crystal	symmetry	system	method	remark	result
C10H24Cu2N4O8	P-1	pressure: 2 GPa	LDA	not the ground state; doubtful	hole mass (harmonic mean over directions) 2.965 m_e
Ca2AlNbO6	Fm-3m	at the lattice parameters of Sr2AlNbO6	PBEsol	-	Poisson's ratio (Hill average) 0.243; longitudinal speed of sound in a polycrystal 8.160 km/s; transverse speed of sound in a polycrystal 4.755 km/s; elastic Debye temperature 691.4 K
Sc4RuCo	I422	pressure: 6 GPa	r2SCAN+SOC	-	density of states within about 0.2 eV of the Fermi level 0.899 states/eV per atom
TiNiAl3	P3m1	-	PBEsol+DMFT	-	largest lasting moment of a d shell in the paramagnet 0.303 μB; largest instantaneous moment of a d shell 1.698 μB; mass enhancement of the quasiparticles 1.219